Calculations on Cd at a substitutional site in hcp indium in No. 194 (2.78% Cd doping) with PBEsol yield a D(E) averaged from about 0.4 eV below to about 0.4 eV above EF of 0.476 states/eV per atom.
With PBE, we obtain for neutral Al on the Ni site in NiCuAl in No. 156 (calculated in a cell of 27 atoms) a D(E) averaged from about 0.4 eV below to about 0.4 eV above EF of 0.532 states/eV per atom.
Calculations on W2Mo3 in Fmmm with PBEsol yield a unit-cell parameter a of 3.140 angstrom, a b lattice parameter of 4.442 angstrom, a cell parameter along the c axis of 22.24 angstrom, a crystallographic density Dx of 14.04 g/cm^3, a mean NN distance of 2.715 angstrom and a minimum nearest-neighbour distance of 2.713 angstrom.
With PBE, we obtain for ordered Mg0.5Cd0.5CuO2 in No. 6 (remark: doubtful: it includes the strain energy of another functional's geometry) a heat of formation of -1.12 eV per atom.
With HSE06@PBE, we obtain for a freestanding sheet of TlInAl2Br8 in No. 2 (2L) an IP of 6.73 eV.
With PBE, we obtain for a neutral As vacancy (site 1 of 4) in ordered GaP0.2As0.8 in No. 8 (calculated in a cell of 30 atoms) (remark: doubtful) a cell spin magnetic moment of 0.161 μB and a largest local magnetic moment (spin contribution) of 0.032 μB.
Calculations on ordered Sn0.5Ge0.5O2 in No. 109 with PBEsol yield a unit-cell parameter a of 6.528 angstrom, a cell parameter along the c axis of 6.106 angstrom, a crystallographic density Dx of 6.519 g/cm^3, a mean NN distance of 1.914 angstrom and an average bond length from Ge to its 6 closest atoms of 1.930 angstrom.
Calculations on neutral interstitial In in ScInSi2O7 in No. 5 (calculated in a cell of 33 atoms) with r2SCAN yield a calculated maximum bandgap in the neighbourhood of the Fermi energy of 1.665 eV and a calculated energy of the lowest unoccupied state relative to the highest occupied state of 0.652 eV.
Calculations on the InGaNAs(11-20) surface in No. 156 (3.7 Å thick) with r2SCAN yield a mean NN distance of 2.031 angstrom, a z_max − z_min of the slab's atomic positions of 2.937 angstrom and a minimum nearest-neighbour distance of 1.833 angstrom.
With PBE, we obtain for the (10-10) surface of wurtzite InN in P63mc (9.3 Å film) an EA of 4.78 eV. In the lab, InN (P63mc) shows an electron affinity of 5.8 eV (approximate).
With r2SCAN, we obtain for PbHgSTe in No. 160 a unit-cell parameter a of 4.853 angstrom and a cell parameter along the c axis of 19.18 angstrom.
Calculations on the TiRuO4(010) surface in No. 65 (13.3 Å thick) with PBE yield a mean NN distance of 1.922 angstrom, a z_max − z_min of the slab's atomic positions of 12.66 angstrom and a minimum nearest-neighbour distance of 1.812 angstrom.